DFT results

YSc2AlN4 (space group Pmm2) by r²SCAN → volume 11.6 Å³ per atom
CdHgSSe (space group P3m1), -1% biaxial strain in the (0001) plane by Stillinger-Weber (force field) → volume 26.0 Å³ per atom
PbTiO2Se (space group P4/mmm) by PBE → volume 16.9 Å³ per atom
BaMnSn2 (space group I4/mmm) by PET-OMat-S (machine-learned potential) → volume 31.7 Å³ per atom